We ran DFT-r2SCAN on Ba2BiMgO6 (Fm-3m, #225) and found that its volume per atom is 14.5 Å3/atom.
When the C–Si pair in AlN is calculated with VASP (PBE+U), the trap energy E_T − E_V is 0.9081 eV, the log10 hole capture coefficient is -7.89 cm³/s, the emission energy is 4.11 eV and the C_n,rad is 3.79 10⁻¹³ cm³/s.